DFT results

Q: What does PBE0-D3(BJ)/SMD//B3LYP-D4 give for HF<sub>2</sub>⁻-mediated Si–O bond breaking with NH<sub>4</sub>⁺ participation in the SiO<sub>2</sub> model compound SiF<sub>3</sub>-OSiH<sub>3</sub> in water (1 M pre-complexed etchant, +3 explicit H2O, associative route, alternative to the lowest route found) (remark: this method missed its lab check)?
A: The Gibbs energy barrier at 25 °C (largest rise from the reactants or any minimum reached first) is 29.1 kJ/mol.